Computed values

When the (0001) face of copper selenide (CuSe2) [No. 194] (thickness t = 9.7 Å) is calculated with SCAN+rVV10, the E_vac − EF is 6.28 eV. We ran SCAN on a nanosheet of tungsten rhenium selenide (WReSe4) and found that its E_vac − EF is 4.36 eV. We ran HSE06 hybrid DFT on P(Se) in a sheet of Nb2WS4Se2 (1-in-8 replacement) (remark: doubtful) and found that its E_vac − EF is 6.15 eV. We ran r2SCAN meta-GGA on a (11-20)-oriented WTiSiC3 surface [No. 156] (thickness t = 9.5 Å) and found that its E_vac − EF is 4.11 eV. When a (010)-oriented ZrMo3C2N2 surface [No. 12] (thickness t = 4.4 Å) is calculated with DFT (PBEsol), the E_vac − EF is 3.90 eV. When a (10-10)-oriented Y3As2Bi surface [No. 164] (thickness t = 14.3 Å) is calculated with r²SCAN+SOC, the E_vac − EF is 3.91 eV. When a (311)-oriented Cu3Au-type Pt3Sn surface (thickness t = 4.8 Å) is calculated with DFT-LDA, the E_vac − EF is 5.24 eV. We ran HISS on a (110)-oriented ordered Hf0.6Zr0.4C surface [No. 139] (thickness t = 6.9 Å) and found that its E_vac − EF is 3.84 eV. When a (10-10)-oriented slab of intermetallic Sr5Mg (~12 Å thick ({11-20} of the parent hexagonal lattice)) is calculated with DFT-LDA, the E_vac − EF is 1.17 eV. We ran r2SCAN meta-GGA on the (110) surface of WIr2Al [P4/mmm] (4.0 Å film) and found that its E_vac − EF is 4.88 eV. We ran r2SCAN meta-GGA on a (0001)-oriented intermetallic IrAl3 surface [No. 194] (thickness t = 7.7 Å) and found that its E_vac − EF is 3.53 eV. When the (110) surface of V3Mo [Cmcm] (14.6 Å film) is calculated with r2SCAN meta-GGA, the E_vac − EF is 4.05 eV. We ran BEEF-vdW on a (101)-oriented intermetallic Mg4AgGa5 surface [No. 123] (thickness t = 11.9 Å) (remark: doubtful: the cells may differ in a second way, such as a distortion that only some of them made, so their differences needn't come from the stated change) and found that its E_vac − EF is 3.88 eV. We ran r2SCAN meta-GGA on the (100) surface of VRh [Cmmm] (17.3 Å film) and found that its E_vac − EF is 4.59 eV. When a (010)-oriented intermetallic Zr5In surface [No. 65] (thickness t = 20.4 Å) is calculated with HSE06 hybrid DFT, the E_vac − EF is 3.71 eV. We ran DFT-LDA on the (010) face of cobalt chromium phosphide (CoCrP2) [No. 11] (thickness t = 6.1 Å) and found that its E_vac − EF is 4.79 eV. We ran HSEsol on the (11-20) face of chromium tungsten molybdenum nitride (Cr2WMoN4) [No. 187] (thickness t = 4.2 Å) and found that its E_vac − EF is 4.11 eV. We ran MVS on the (110) surface of ScRhCoIn [F-43m] (4.4 Å film) and found that its E_vac − EF is 3.88 eV. When the (110) surface of Zr2MoCu [P4/mmm] (4.7 Å film) is calculated with r2SCAN meta-GGA, the E_vac − EF is 3.89 eV. We ran DFT (PBEsol) on a (101)-oriented slab of intermetallic Cu2Al5 (approx. thickness 8 Å, Co instead of the outermost Cu) and found that its E_vac − EF is 4.31 eV. We ran r2SCAN meta-GGA on a (110)-oriented intermetallic NiAl5 surface [No. 123] (thickness t = 9.9 Å) and found that its E_vac − EF is 4.39 eV. When a (10-11)-oriented intermetallic Nb7Mn6 surface [No. 166] (thickness t = 12.6 Å) is calculated with r²SCAN+rVV10, the E_vac − EF is 4.22 eV. When the (010) surface of TaSiC2 [Cm] (8.1 Å film) is calculated with HSE06 hybrid DFT, the E_vac − EF is 3.90 eV. We ran vdW-DF-C09 on a (100)-oriented intermetallic TiW2Mn surface [No. 129] (thickness t = 8.6 Å) and found that its E_vac − EF is 4.33 eV. We ran MVS on the (101) face of tungsten molybdenum silicide (WMo4Si3) [No. 140] (thickness t = 10.9 Å) and found that its E_vac − EF is 4.48 eV. When a (100)-oriented MoSi2-type Au2Al surface (thickness t = 8.3 Å) is calculated with r2SCAN meta-GGA, the E_vac − EF is 4.53 eV. When a (010)-oriented intermetallic PdNiSn4 surface [No. 14] (thickness t = 10.4 Å) is calculated with DFT (PBEsol) (remark: doubtful: the cells may differ in a second way, such as a distortion that only some of them made, so their differences needn't come from the stated change), the E_vac − EF is 4.27 eV. We ran r2SCAN meta-GGA on the (100) surface of SrAg2GaS4 [I-42m] (13.5 Å film) and found that its E_vac − EF is 6.18 eV. When a (110)-oriented intermetallic Mg5Hf3 surface [No. 123] (thickness t = 8.8 Å) is calculated with DFT (PBEsol), the E_vac − EF is 3.73 eV. We ran r2SCAN meta-GGA on the (10-10) surface of WCr2 [P63/mmc] (12.4 Å film) and found that its E_vac − EF is 4.47 eV. When a (100)-oriented intermetallic BaBi5 surface [No. 71] (thickness t = 10.1 Å) is calculated with r2SCAN meta-GGA, the E_vac − EF is 3.53 eV. When a (101)-oriented intermetallic Zr4AgZn surface [No. 123] (thickness t = 9.4 Å) is calculated with r2SCAN meta-GGA, the E_vac − EF is 3.23 eV.